{"formula": "monoclinic Co4TaZrSi4", "sg": "C2/m", "xc": "PBEsol", "Ta-site bond length averaged over the 16 nearest neighbours [Å]": 2.910}